Hg3Al3S3IBr2 [P31m]
functional: PBEsol
remark: doubtful: the cell and its end members may not have kept one structure
energy of mixing from HgAlSBr and HgAlSI in the P3m1 structure: -12.73 meV/atom